PBEsol run on HgCd3S2Se2 in R3m finished: ΔEf = -0.39 eV atom⁻¹
PBEsol run on MoAu₂ in C2/c, #15 finished: ΔEf = 0.28 eV atom⁻¹
PBEsol run on TlPF4 in C2 finished: ΔEf = -2.11 eV atom⁻¹
PET-OMat-S (machine-learned potential) run on NaCa₄B₃N₆ in Im3̄m, #229 finished: ΔEf = -1.14 eV atom⁻¹